Compound & Space group & System & Method & Remark & Result & lab value \\
\hline
Y12Pb2As7Sb7 & P-1 & close pair & DFT (r2SCAN) & - & density of states N(E) averaged over approximately E$_{F}$ ± 0.4 eV 0.283 states/eV per atom; pair binding energy (negative = bound) -0.010 eV & - \\
Ta$_{9}$V$_{3}$Nb$_{2}$ & P1 & - & hybrid DFT (HSE06) & - & formation energy 0.04 eV atom⁻¹ & - \\
Ti2Pt3Cu3 & R32 & (10-10) surface, 8.1 Å film & r²SCAN+rVV10 & - & density of states N(E) averaged over approximately E$_{F}$ ± 0.2 eV 0.583 states/eV per atom & - \\
IrPTe & - & (100)-oriented film, thickness ≈ 10 Å, indices referred to the ordered cell, Se substituted for the outermost Te & rMGGAC & - & density of states N(E) averaged over approximately E$_{F}$ ± 0.2 eV 0.303 states/eV per atom & - \\
CrMn$_{2}$InN & Cmmm & - & PBEsol+DMFT & - & maximum long-time d-shell magnetic moment in the paramagnetic phase 1.994 μ_B; maximum instantaneous local moment of a d shell 2.685 μ_B & - \\
V5Mo3 & P4/mmm & (110) surface, 4.3 Å film & HISS & doubtful: it includes the strain energy of another functional's geometry & surface energy γ 3.04 J/m^2 & - \\
Ta$_{2}$MoN$_{3}$ (110) & Pmc2$_{1}$ & 8.2 Å thick film & HISS & - & density of states N(E) averaged over approximately E$_{F}$ ± 0.2 eV 0.259 states/eV per atom & - \\
m-GaTe & - & two-dimensional (2D) nanosheet, 2L & PBE0@PBE & - & valence band maximum below the vacuum level 5.61 eV & GaTe (C2/m): ionisation energy 4.95 eV \\
ZrNb$_{3}$C$_{4}$ & R$\bar{3}$m & point defect B$_\text{C}$ (next to 3 Nb and 3 Zr), 1 of 16 replaced & BEEF-vdW & doubtful: it includes the strain energy of another functional's geometry & ΔE$_{sub}$ 0.51 eV & - \\
ZrSSe & Pm & Ta substituting for Zr (next to 4 S and 2 Se), 1 in 8 & rVV10 & doubtful: the moment doesn't fit the electron count, so bands are partly filled on this k-mesh & total spin magnetic moment of the cell 0.629 μ_B; maximum atom-resolved spin moment 0.204 μ_B & - \\
KBiSSe (11$\bar{2}$0) & R3m & 8.3 Å thick film & WC & - & electron affinity (EA) 2.53 eV & - \\
GeSSe & Pmm2 & two-dimensional (2D) nanosheet, 3L & optB88-vdW & - & density of states N(E) averaged over approximately E$_{F}$ ± 0.2 eV 0.124 states/eV per atom & - \\
Hf$_{3}$Mn$_{2}$Pd (110) & P4/mmm & 9.0 Å thick film & hybrid DFT (HSE06) & - & work function 4.09 eV & - \\
ZrTi$_{4}$Fe$_{5}$ & P4/mmm & - & hybrid DFT (HSE06) & - & density of states N(E) averaged over approximately E$_{F}$ ± 0.2 eV 0.143 states/eV per atom & - \\
BaAgCuSb$_{2}$ & - & (100)-oriented film, thickness ≈ 7 Å, indices referred to the ordered cell, Co substituted for the outermost Cu & DFT (PBEsol) & - & net magnetization 0.07 μB per atom & - \\
La2SnSe5 & Pbam & (100) surface, 12.1 Å film & DFT (r2SCAN) & - & nearest-neighbor distance averaged over all atoms 2.817 angstrom; film thickness measured between the outermost atomic centers 11.38 angstrom; shortest interatomic distance 2.614 angstrom & - \\